1. rutile SnO₂, Se_O, growth conditions chosen to minimise the dopant's formation energy, chemical potentials of -0.37 eV (Se) and -2.54 eV (O) referenced to the elements: r2SCAN with HSE06 band edges (remark: not checked against measurements) E_f(q = +1, E_F = E_VBM) 1.95 eV, E_f(q = 0, E_F = E_VBM) 3.45 eV